Simulation summary

Crystal & Symmetry & Case & Method & Result \\
\hline
Hf$_{2}$CoCuGe$_{2}$ & P2$_{1}$/m, no. 11 & wavelength: 633, thickness: 10 & DFT-r2SCAN & b* color value (+ yellow, − blue) 2; C* (CIE L*C*h) 2; solar absorptivity of a planar surface 48 %; visible light transmittance of a film 10 nm thick 24 %; width of the energy window where the principal components of Re ε differ in sign 0.00 eV; difference in reflectivity between polarization directions at a wavelength of 633 nm 2 points \\
A15 V$_{3}$Ge & Pm$\bar{3}$n, no. 223 & wavelength: 633, thickness: 10 & DFT-PBEsol & b* color value (+ yellow, − blue) 1; C* (CIE L*C*h) 2; solar absorptivity of a planar surface 37 %; visible light transmittance of a film 10 nm thick 15 %; width of the energy window where the principal components of Re ε differ in sign 0.00 eV; difference in reflectivity between polarization directions at a wavelength of 633 nm 0 points \\
Co$_{7}$Ni$_{3}$ & Amm2, no. 38 & wavelength: 555, thickness: 10 & DFT-PBEsol & b* color value (+ yellow, − blue) -4; C* (CIE L*C*h) 4; solar absorptivity of a planar surface 28 %; visible light transmittance of a film 10 nm thick 15.9 %; width of the energy window where the principal components of Re ε differ in sign 0.00 eV; difference in reflectivity between polarization directions at a wavelength of 555 nm 1 points \\
ScZr$_{2}$In & I4/mmm, no. 139 & wavelength: 555, thickness: 200 & DFT-PBEsol & b* color value (+ yellow, − blue) 0.0; C* (CIE L*C*h) 4; solar absorptivity of a planar surface 39 %; visible light transmittance of a film 200 nm thick 0.00 %; width of the energy window where the principal components of Re ε differ in sign 0.00 eV; difference in reflectivity between polarization directions at a wavelength of 555 nm 12 points \\
η-carbide-type Zr$_{4}$Pd$_{2}$O & - & wavelength: 633, thickness: 10 & DFT-PBEsol & b* color value (+ yellow, − blue) -2; C* (CIE L*C*h) 5; solar absorptivity of a planar surface 45 %; visible light transmittance of a film 10 nm thick 31 %; width of the energy window where the principal components of Re ε differ in sign 0.00 eV; difference in reflectivity between polarization directions at a wavelength of 633 nm 0 points \\
CaAuP & P6$_{3}$/mmc, no. 194 & wavelength: 633, thickness: 10 & DFT-PBEsol & b* color value (+ yellow, − blue) 4; C* (CIE L*C*h) 4; solar absorptivity of a planar surface 55 %; visible light transmittance of a film 10 nm thick 26 %; width of the energy window where the principal components of Re ε differ in sign 0.00 eV; difference in reflectivity between polarization directions at a wavelength of 633 nm 1 points \\
Ba$_{2}$YCu$_{2}$CoO$_{7}$ & Ima2, no. 46 & wavelength: 633, thickness: 10 & DFT-r2SCAN & b* color value (+ yellow, − blue) -2; C* (CIE L*C*h) 5; solar absorptivity of a planar surface 76 %; visible light transmittance of a film 10 nm thick 80 %; width of the energy window where the principal components of Re ε differ in sign 0.00 eV; difference in reflectivity between polarization directions at a wavelength of 633 nm 1 points \\
Ho4Mn3RuSi4 & Pm & wavelength: 555, thickness: 200 & DFT-r2SCAN & b* color value (+ yellow, − blue) 6; C* (CIE L*C*h) 6; solar absorptivity of a planar surface 49 %; visible light transmittance of a film 200 nm thick 0.00 %; width of the energy window where the principal components of Re ε differ in sign 0.00 eV; difference in reflectivity between polarization directions at a wavelength of 555 nm 2 points \\
NiInSb & F$\bar{4}$3m, no. 216 & wavelength: 633, thickness: 10 & DFT-r2SCAN & b* color value (+ yellow, − blue) 7; C* (CIE L*C*h) 10; solar absorptivity of a planar surface 44 %; visible light transmittance of a film 10 nm thick 12 %; width of the energy window where the principal components of Re ε differ in sign 0.00 eV; difference in reflectivity between polarization directions at a wavelength of 633 nm 0 points \\
Ag$_{3}$ZnIn & P2$_{1}$3, no. 198 & wavelength: 633, thickness: 10 & DFT-PBEsol & b* color value (+ yellow, − blue) 0.0; C* (CIE L*C*h) 0.0; solar absorptivity of a planar surface 25 %; visible light transmittance of a film 10 nm thick 16 %; width of the energy window where the principal components of Re ε differ in sign 0.00 eV; difference in reflectivity between polarization directions at a wavelength of 633 nm 0 points \\
ScV$_{2}$Al$_{4}$ & I4/mmm, no. 139 & wavelength: 633, thickness: 10 & DFT-PBEsol & b* color value (+ yellow, − blue) 12; C* (CIE L*C*h) 13; solar absorptivity of a planar surface 46 %; visible light transmittance of a film 10 nm thick 26 %; width of the energy window where the principal components of Re ε differ in sign 0.00 eV; difference in reflectivity between polarization directions at a wavelength of 633 nm 4 points \\
La$_{4}$Al$_{3}$O$_{10}$ & I4/mmm, no. 139 & wavelength: 555, thickness: 200 & DFT-PBEsol & b* color value (+ yellow, − blue) -3; C* (CIE L*C*h) 4; solar absorptivity of a planar surface 83 %; visible light transmittance of a film 200 nm thick 23 %; width of the energy window where the principal components of Re ε differ in sign 0.29 eV; difference in reflectivity between polarization directions at a wavelength of 555 nm 2 points \\